Relaxed structures from a DFT study of Be on Zr's site in ZrO2 (P21/c)

They can include metastable forms, forms that only their symmetry keeps from distorting, and reference structures, such as a clean host or a free molecule. Many lattices were held, and may come from another functional. Learned potentials proposed many of the starting structures, and made any amorphous part.

A supercell with the defect (1 Be, 96 O and 47 Zr atoms), relaxed in r2SCAN:
144
Lattice="-4.2917 -10.4497 -5.2508 4.2917 -10.4497 5.2508 -11.1685 5.2249 5.2802" pbc="T T T"
Zr -3.41 -10.27 -3.779
O -4.953 -9.128 -2.772
O -4.503 -6.587 -2.506
O -4.487 -11.792 -2.448
O -2.605 -14.769 -1.836
O -2.627 -9.567 -1.845
O -7.76 -9.547 -1.848
O -2.667 -4.425 -1.819
Zr -6.06 -10.664 -1.519
Zr -6.058 -5.447 -1.512
Zr -3.808 -13.288 -1.069
Zr -8.97 -8.063 -1.092
Zr -3.807 -8.073 -1.116
O -2.115 -17.347 -0.769
O -2.111 -12.156 -0.777
O -7.271 -12.146 -0.789
O -2.087 -6.984 -0.793
O -12.437 -6.917 -0.772
O -7.273 -6.909 -0.758
O -0.299 -19.592 -0.197
O -5.395 -14.406 -0.108
O -0.229 -14.384 -0.124
O -10.537 -9.173 -0.106
O -5.389 -9.175 -0.125
O -0.234 -9.176 -0.102
O -10.55 -3.958 -0.099
O -0.268 -3.968 -0.11
O -5.378 -3.948 -0.118
O -4.937 -11.724 0.146
O -10.079 -6.504 0.14
O -4.908 -6.482 0.12
O -2.987 -3.387 0.661
O -3.047 -13.972 0.805
O -8.174 -8.761 0.776
O -3.054 -8.734 0.811
O -13.375 -3.537 0.799
O -8.185 -3.544 0.797
Zr -1.338 -18.068 1.111
Zr -6.515 -12.848 1.122
Zr -1.349 -12.822 1.106
Zr -11.661 -7.624 1.123
Zr -6.475 -7.606 1.113
Zr -1.339 -7.621 1.102
Zr -11.641 -2.405 1.133
Zr -6.479 -2.395 1.112
Zr -1.232 -2.419 1.179
Zr -4.257 -15.457 1.542
Zr 0.921 -15.48 1.512
Zr -9.398 -10.21 1.54
Zr -4.268 -10.231 1.532
Zr -9.405 -5.018 1.546
Zr -4.213 -4.951 1.483
Zr 0.931 -5.012 1.51
Zr -4.234 0.208 1.513
Zr 0.911 -10.218 1.589
O -2.577 -11.352 1.843
O -2.512 -6.069 1.79
O -2.492 -0.892 1.762
O -2.549 -16.578 1.855
O -7.705 -11.355 1.871
O -7.735 -6.206 1.927
O -12.851 -6.136 1.866
O -7.695 -0.911 1.854
O -5.821 -14.325 2.526
O -0.661 -14.322 2.5
O -10.969 -9.113 2.529
O -5.826 -9.091 2.525
O -0.624 -9.122 2.519
O -10.977 -3.906 2.534
O -5.81 -3.884 2.516
O -0.64 -3.872 2.526
O -5.818 1.342 2.513
O -0.275 -11.773 2.741
O -5.328 -6.534 2.729
O -5.347 -1.337 2.747
O -5.355 -17.014 2.766
O -10.489 -11.79 2.761
O -5.363 -11.779 2.776
O -10.507 -6.568 2.788
O -0.214 -6.563 2.756
O -10.5 -1.371 2.772
O -8.64 -14.758 3.411
O -3.473 -14.76 3.427
O -8.594 -9.47 3.416
O -3.488 -9.538 3.426
O 1.79 -9.415 3.373
O -8.604 -4.29 3.397
O -3.438 -4.263 3.358
O -8.643 0.925 3.433
O 2.264 -12.163 3.633
Zr -6.931 -15.901 3.744
Zr -1.799 -10.667 3.749
Zr -1.772 -5.439 3.736
Zr -6.94 -0.202 3.74
Zr -12.06 -10.659 3.758
Zr -6.923 -10.66 3.759
Zr -12.079 -5.442 3.762
Zr -6.917 -5.442 3.754
Zr -12.074 -0.241 3.764
Zr 0.472 -13.28 4.041
Zr -9.819 -13.28 4.175
Zr -4.688 -13.285 4.167
Zr -9.826 -8.039 4.214
Zr -4.682 -8.037 4.151
Zr 0.475 -8.035 4.164
Zr -9.833 -2.858 4.173
Zr -4.681 -2.829 4.167
Zr -9.912 2.465 4.152
O -2.965 -6.928 4.443
O -2.981 -12.155 4.486
O -8.128 -12.139 4.497
O -8.142 -1.699 4.497
O -8.219 -6.767 4.71
O -1.101 -9.178 5.134
O -6.259 -9.158 5.171
O -6.252 -3.958 5.17
O -5.779 -6.5 5.33
O -10.931 -11.716 5.394
O -5.784 -11.72 5.402
O -0.605 -11.725 5.353
O -10.94 -6.482 5.431
O -0.632 -6.493 5.385
O -10.921 -1.286 5.409
O -5.785 -1.264 5.381
O -10.906 3.836 5.507
O -9.021 -8.821 6.049
O -3.906 -8.736 6.045
O 1.227 -8.716 6.049
O -8.999 -3.633 6.026
O -3.916 -3.525 6.043
O -9.048 1.677 6.055
Zr -7.302 -7.652 6.429
Zr -2.2 -7.619 6.369
Zr -7.344 -2.385 6.359
Zr -5.103 -10.228 6.811
Zr -5.156 -5.051 6.83
O -8.562 -11.401 7.124
O -3.382 -6.1 7.074
O -8.566 -0.943 7.128
O -8.819 -6.507 7.503
O -6.72 -9.174 7.8
O -6.789 -3.879 7.829
O -6.089 -6.665 7.867
Be -7.869 -4.279 8.958
